According to DFT-r2SCAN, SrPdSi in P213 has a shear modulus of 25 GPa and a Young's modulus of 68 GPa. According to r2SCAN+rVV10, BaIn in R3̄m has an energy of formation of -0.46 eV/atom. According to DFT-r2SCAN, CdGd₂Pd₂ in P4/mbm has an energy of formation of -0.77 eV/atom. According to DFT-PBEsol, a (201̄)-oriented surface of CoNi₇Si₈ in P1̄ (no spin) has a surface energy of 2.20 J/m2. According to DFT-r2SCAN, the (110) surface of Nd5Ni6In11 in Cmmm (no spin) has a surface energy of 1.22 J/m2. At the r2SCAN+rVV10 level, a (202̄3)-oriented surface of B₄TaV in P6/mmm shows a surface energy of 2.68 J/m2. According to the Bethe-Salpeter equation (on r2SCAN's bands), spinel ZnGa2O4 in Fd-3m has a binding energy of the lowest singlet exciton by the Bethe-Salpeter equation of 0.240 eV, a height of the first bright exciton above the lowest singlet of 0.000 meV, a separation of the lowest singlet from the first that isn't dark of 0.000 meV, a total oscillator strength of the first bright exciton of 1.57 per nm³, a best-polarised oscillator strength of the first bright exciton of 1.6 per nm³ and a height of the lowest singlet exciton above the lowest triplet of 19.2 meV. According to DFT-r2SCAN, Siᵢ in NNb₃ in Pnma has a binding energy of one added Si atom of 0.33 eV, a volume that one added Si atom takes up of 14.9 Å³ and a change of the cell's net moment with one Si atom added of 0.00 μB.